Computed values

Task: estimate the ωB97X-D3(BJ) result for the gas-phase proton-transfer reaction SiCl4 + CH3OH → SiCl3OCH3 + HCl.
Answer: r(Si–Cl) of the reacting bond in the first reactant 2.02 Å, first-reactant Mayer bond order for the Si–Cl bond that undergoes reaction 1.25, Hirshfeld partial charge on the Si atom of the first reactant 0.34 e, internuclear distance of the reacting H–O bond in the second reactant 0.96 Å and second-reactant Mayer bond order for the H–O bond that undergoes reaction 0.98

Q: What does r²SCAN give for an O atom (bonded to 1 Ga and 2 Zn; to 1 In, 1 Ga and 2 Zn without the defect; 2.45 Å from the defect) at an O vacancy (charge +2; the missing O was bonded to 1 In, 1 Ga and 2 Zn; nearest metals Zn at 2.4 Å, Zn at 2.4 Å, Ga at 2.6 Å, Zn at 3.3 Å and Ga at 3.4 Å) in amorphous InGaZnO_x (In/Ga/Zn molar ratio 1/1/2) (remark: such values missed their lab check; a learned potential made the glass; includes a lasting rearrangement of the glass)?
A: The ¹⁷O quadrupole coupling constant (C_Q) is 4.49 MHz and the EFG asymmetry parameter η is 0.53.

Task: estimate the HSE06-D3(BJ)//r²SCAN+rVV10 result for the reaction Al(acnac)3* + 3 H* (on O) → Al vacancy holding 3 H + Al(acnac)3(g) (acnac = 4-iminopent-2-en-2-olate) at a top Al atom (originally bonded to 3 O) on bare amorphous Al2O3 (1.11 nm² cell) (remark: not checked against measurements; a state may be metastable; crowded by its periodic images; one patch of a glass that a learned potential made).
Answer: E_des of the etch product 2.84 eV

Task: estimate the transition-state theory on rev-vdW-DF2//r²SCAN+rVV10 (no better than guessing on published processes) result for the initial uptake of HfCl4 after the inhibitor (dimethylamino)trimethylsilane (100 Pa; a layer with a one-molecule gap in each cell wherever it stays) on Si0.5Ge0.5(100)-(2×1), with one H on each dimer atom versus amorphous SiO2 with 4.1 OH per nm² (precursor at 10 Pa) (remark: this method missed its lab check on sticking probabilities; first steps on ideal surfaces, not a film's selectivity; one patch of a glass that a learned potential made; the limits are for a further step that takes 1 s or no time; the slab has a lower form; this approach missed its lab check on selectivity; uptake on SiO2 may be too high).
Answer: lower limit of the log10 uptake rate ratio (H-terminated SiGe to SiO2) at 150 °C -12.1, lower limit of the log10 uptake rate ratio (H-terminated SiGe to SiO2) at 250 °C -9.5, upper bound of the log10 uptake rate on hydrogen-terminated SiGe relative to SiO2 at 150 °C -9.6 and upper bound of the log10 uptake rate on hydrogen-terminated SiGe relative to SiO2 at 250 °C -7.7

Task: estimate the PBEsol ΔSCF on r²SCAN+rVV10 geometries result for a C atom (in C2H6In; bonded to 3 H and In; one of 2 alike) of reacted InMe3 (split into C2H6In (on N) and CH3 (on Si)) on amorphous Si3N4 (NH2: 4.3 nm⁻², NH: 4.3 nm⁻²) (surface coverage 0.86 nm⁻²) (remark: its lab check passed, but had no case like this; one small patch, and a learned potential made the glass; the surface is metastable, as it has a lower form; other products may be lower).
Answer: BE(C 1s) relative to E_vac of the surface prior to adsorption (single-line experimental calibration) 288.08 eV

Task: estimate the ωB97M-V//ωB97X-D3(BJ) result for the gas-phase dissociation TiF4(OMe2) → TiF4 + Me2O (remark: not checked against measurements).
Answer: bond cleavage energy at 0 K 0.64 eV

Q: What does r²SCAN on r²SCAN+rVV10 geometries give for a Si atom (bonded to 3 C and Sb; one of 3 alike) of gaseous tris(trimethylsilyl)antimony (Sb(SiMe3)3) (isolated molecule)?
A: The ground-state QTAIM charge of Si is 2.21 e and the final-state partial charge on Si from Bader analysis, including the charge of the core hole is 1.22 e.

Q: What does r²SCAN give for a Ga atom (bonded to 4 O; 2.85 Å from the defect) at interstitial H (charge -1; as H on metal; nearest metals Ga at 1.6 Å, Zn at 2.0 Å, Ga at 2.7 Å, Ga at 2.8 Å and Zn at 3.0 Å) in a-InGaZnO4 model prepared by cooling at 3 K/ps (remark: such values missed their lab check; a learned potential made the glass; usually not the lowest form at this charge)?
A: The ⁷¹Ga quadrupolar coupling constant C_Q is 24.5 MHz and the EFG asymmetry parameter η is 0.20.

Q: What does r²SCAN on r²SCAN+rVV10 geometries give for an N atom (in C5H9N2, which has no bond to the surface; bonded to 3 C; one of 2 alike) of reacted 1,3-dimethylimidazol-2-ylidene (turned into C5H9N2 (with H from the slab, with no bond to the surface)) on Si0.5Ge0.5(100)-(2×1) slab whose dimer atoms each carry one H (surface coverage 0.82 nm⁻²) (remark: one random arrangement of the alloy; other products may be lower; a charge-transfer final state, so the main line may lie higher)?
A: The final-state partial charge on N from Bader analysis, including the charge of the core hole is -1.22 e and the extra electrons in the adsorbate's Bader volumes with the core hole relative to the ground state (overestimate of charge transfer) is 0.49.

Task: estimate the harmonic transition-state theory on RPBE//rev-vdW-DF2 result for CH2CH(a) → CH2(a) + CH(a) on the ruthenium (10-11) surface.
Answer: log₁₀ of the forward rate constant k_f (s⁻¹) at 200 °C 4.7, log₁₀ of the forward rate constant k_f (s⁻¹) at 300 °C 6.2, log₁₀ of the forward rate constant k_f (s⁻¹) at 400 °C 7.2 and log₁₀(k_−1/s⁻¹), reverse step, per site with θ = 1 for each reacting adsorbate, T = 300 °C -2.0

Q: What does RPBE ΔSCF on r²SCAN+rVV10 geometries give for a surface C atom (bonded to 5 Ta; level with the surface's top heavy atom; one of 13 alike) of bare TaC(100) (remark: its lab check passed, but had no case like this)?
A: The binding energy of the C 1s photoemission line (zero at the Fermi level, calibrated using one measured line) is 282.91 eV and the binding energy offset of the carbon 1s photoemission peak from the substrate's own peak is -0.30 eV.

Task: estimate the HSE06 + Boltzmann transport with a constant mean free path result for YRh2Ge2 in I4/mmm (cell and coordinates from the r²SCAN meta-GGA) (remark: the same calculation in r2SCAN missed its lab check).
Answer: apparent carrier density 1/(e·abs(⟨R_H⟩)) at 295 K 1.99 ×10²² cm⁻³ and Hall mobility μ_H at 295 K per nanometer of mean free path 1.79 cm²/(V s)

Task: estimate the HSE result for a C dangling bond (backed by three Si, a C adatom over a second-layer C) with added H near the interface of SiO2 on the polar faces of 4H-SiC (a-SiO2, 0.4 Å from interface 1 with the Si-terminated (0001) face of 4H-SiC) (remark: one site in one model).
Answer: net spin moment of the cell at charge 0 0.00 μB

Q: What does rev-vdW-DF2 give for Mo(CH2CHCH)Cp(CO)2 adsorbed on Mo(110)?
A: The minimum Mo-Mo bond length between adsorbate and surface is 2.68 Å, the shortest interfacial C–Mo bond, adsorbate C to surface Mo is 2.14 Å, the shortest interfacial H–Mo bond, adsorbate H to surface Mo is 2.07 Å, the shortest interfacial O–Mo bond, adsorbate O to surface Mo is 2.07 Å, the longest intra-adsorbate Mo-C bond length is 2.46 Å and the maximum C–C bond distance in the adsorbate is 1.46 Å.

Q: What does LAK on r²SCAN geometries give for an O atom (bonded to 2 In and 1 Zn; 2.60 Å from the defect) at an O vacancy (charge +2; the missing O was bonded to 4 In; nearest metals In at 2.2 Å, In at 2.4 Å, In at 2.4 Å, In at 2.4 Å and Zn at 3.6 Å) in amorphous InGaZnO_x (In/Ga/Zn molar ratio 5/1/3) (remark: such values missed their lab check; a learned potential made the glass)?
A: The ¹⁷O quadrupole coupling constant (C_Q) is 4.70 MHz.

Task: estimate the r²SCAN result for an O atom (bonded to 3 Ga at 1.87 to 1.93 Å) in amorphous InGaZnO_x (In/Ga/Zn molar ratio 1/3/6) (defect-free quenched configuration #2) (remark: such values missed their lab check; a learned potential made the glass).
Answer: ¹⁷O quadrupole coupling constant (C_Q) 5.20 MHz and EFG asymmetry parameter η 0.72

Q: What does r²SCAN+rVV10 give for La–Si co-doped polar o-phase Hf0.5Zr0.5O2 (Pca2_1) with La on 6.25% and Si on 3.12% of cation sites, compensated by vacancies on 1.56% of O sites (zero pressure, one Zr15Hf14La2SiO63 SQS)?
A: The mass density is 7.834 g/cm³ and the effective infrared-active mode frequency is 293 cm-1.

Task: estimate the rev-vdW-DF2 result for Ge substituting for one Rh atom at a depth of 4.3 Å in Al/Rh-terminated RhAl(110) (remark: this method missed its lab check on pure metals).
Answer: formation energy of substitutional Ge on the Rh site (referenced to the elemental solids) 3.64 eV

Q: What does RPBE give for an ordered alloy with gallium at a site fraction x = 1/16 on the silicon sublattice of silicon in Fd-3m (neutral Si15Ga supercell, space group F-43m, uniaxial tension along [111], all other stress components relaxed) (remark: not checked against measurements; earlier instabilities weren't tested)?
A: The theoretical tensile strength, taken at the first true-stress peak is 17.6 GPa, the ε_eng at peak tensile stress is 18.6 % and the change in ideal tensile strength relative to the pure host is -4.2 %.

Q: What does PBEsol + Boltzmann transport give for calcium nickel nitride in P4_2/mmc (remark: the same calculation in r2SCAN missed its lab check)?
A: The electrical resistivity due to phonon scattering at 373 K, current along a is 3.76 uOhm cm, the ρ_ph along the c axis at 373 K is 134 uOhm cm and the direction-averaged phonon-limited resistivity at 373 K is 5.56 uOhm cm.

Q: What does transition-state theory on rev-vdW-DF2//r²SCAN+rVV10 give for the reaction O-H* + AlMe3 → O-AlMe2* + CH4 (AlMe3 = trimethylaluminium) on amorphous HfO2 with 6.7×10¹⁴ OH/cm² (surface cell area 1.19 nm², p = 10 Pa) (remark: not checked against measurements; one patch of a glass that a learned potential made)?
A: The Arrhenius activation energy for desorption of the gaseous product at 250 °C is 0.08 eV and the log10 k_des (k_des in s⁻¹) for the gaseous product at 250 °C is 12.0.

Task: estimate the ωB97M-V//PBE0-D3(BJ) result for the gas-phase reaction AuMe(NH3) → AuMe + NH3 (remark: this method missed its lab check).
Answer: BDE_298 122.9 kJ mol⁻¹, Gibbs energy change on reaction at 298 K and 1 bar 83 kJ mol⁻¹, Gibbs energy change on reaction at 500 K and 1 bar 54 kJ mol⁻¹ and Gibbs energy change on reaction at 700 K and 1 bar 27 kJ mol⁻¹

Q: What does rev-vdW-DF2 give for the adsorption complex of cyclo[CH(SiH2)CHCHCHCH] on the (011) plane of MnP-type RhSi terminated by Si atoms (b the shortest axis, c the longest)?
A: The q_ads (Bader) is -0.89 e, the work function change upon adsorption at one adsorbate per 1.58 nm² is -0.38 eV and the highest adsorbate normal-mode frequency (harmonic approximation) is 3104 cm-1.

Task: estimate the PBEsol ΔSCF on r²SCAN+rVV10 geometries result for a C atom (bonded to 2 F and C, and to Ir of the surface) of intact adsorbed hexafluorobutadiene on Ir(111), with a quarter layer of O in fcc hollows (2×2) (coverage 0.98 per nm²) (remark: not checked against measurements; at best metastable, as a reacted form is lower; a bond of the surface opens).
Answer: C 1s XPS chemical shift vs. C bonded to 2 F and C in C4F6 vapor with the adsorbate-free substrate's work function added -2.53 eV

Q: What does r²SCAN give for interstitial-type H defect near the boundary of non-crystalline ZrO2 on non-crystalline Al2O3 (2.8 Å from interface 1 in a-ZrO2, bonded to 1 O for q = +1 and to 2 Zr for q = -1) (remark: one site in one model; the glass itself may hold the carrier; its depth differs with its charge; the same calculation in HSE06 missed its lab check)?
A: The Fermi level above the amorphous ZrO2 VBM at which charge states +1 and -1 have equal formation energy is 3.18 eV.

Task: estimate the LAK ΔSCF on r²SCAN geometries result for a Zn atom (with a share of the trapped electrons; neighbours O at 1.93 and 2.04 Å; nearest metal Zn at 2.48 Å; 2.03 Å from the defect) at an O vacancy holding one H (charge -1; as H on metal; the missing O was bonded to 1 In and 3 Zn; nearest metals Zn at 1.9 Å, Zn at 2.0 Å, Zn at 2.1 Å, In at 2.1 Å and Zn at 3.0 Å) in amorphous In-Zn mixed oxide with a molar In-to-Zn ratio of 1:3 (remark: not checked against measurements; a learned potential made the glass; it may ionize in a larger cell; metals trap two of the electrons, and in HSE06 such forms are almost never as stable as charge +1; without the cell's charged background, about 0.2 eV higher per unit of positive charge).
Answer: Zn 2p BE shift vs. mean Zn BE of the defect-free film 0.39 eV

Q: What does r²SCAN+rVV10 give for WF6 adsorbed on the clean GaAs(110) surface (coverage 0.74 × 10¹⁴ cm⁻², molecular state) (remark: this method missed its lab check)?
A: The adsorption energy (negative if bound) is -0.58 eV.

Task: estimate the transition-state theory on r²SCAN+rVV10 (no better than guessing on published processes) result for the initial uptake of bis(ethylcyclopentadienyl)ruthenium after the inhibitor hexamethyldisilazane (100 Pa; a full layer wherever it stays) on bare Cu(111) against SiOCH (modelled by methylated amorphous SiO2 with 2.8 Si-CH3 and 1.4 OH per nm²) (partial pressure of the precursor: 10 Pa) (remark: this method missed its lab check on sticking probabilities; first steps on ideal surfaces, not a film's selectivity; one patch of a glass that a learned potential made; the limits are for a further step that takes 1 s or no time; the slab may have a lower form; this approach missed its lab check on selectivity; uptake on Cu(111) may be too high).
Answer: lower estimate of log10 of the relative uptake rate, Cu(111) vs. SiOCH, at T = 150 °C 27.3 and upper bound for the uptake rate on Cu(111) relative to that on SiOCH, as log10, at 150 °C 29.7

Q: What does rev-vdW-DF2 give for Al(CH3CH(CH2)CH3)(acac)* decomposition to Al(CH3CH(CH2)CH3)* + acac* over CoAl(110) (Al/Co-terminated) (acac: acetylacetonate) (remark: the saddle has no imaginary mode on a rigid slab; DFT didn't follow the whole path)?
A: The d(Al–O) at the transition state for the bond being cleaved is 2.38 Å, the net QTAIM charge on the adsorbate in the transition state is -1.05 e and the E_ZPE(TS) − E_ZPE(IS) is -0.03 eV.

Task: estimate the ωB97M-V/C-PCM//B3LYP-D4 with no outer waters and a literature proton hydration energy result for the aqueous equilibrium C2H5O7P2³⁻ ⇌ C2H4O7P2⁴⁻ + H⁺ (ligand, in any protonation state: 1-hydroxyethane-1,1-diphosphonate) (remark: the same calculation in ωB97M-V/SMD missed its lab check).
Answer: −log₁₀ K_a (T = 25 °C) 29.1

Task: estimate the ωB97M-V without VV10//ωB97X-D3(BJ) result for gaseous As(NMe2)3 (name: tris(dimethylamino)arsine).
Answer: electric dipole moment 0.48 D

Task: estimate the RPBE//rev-vdW-DF2 result for CH3NCCH2_ad → CH3NCCH_ad + H_ad on the (010) facet of ScSi terminated by both Sc and Si (axis lengths c < a < b).
Answer: intrinsic activation energy of the surface step, from the adsorbed reactant 0.87 eV and energy of the activated complex relative to the reactant in the gas phase -0.74 eV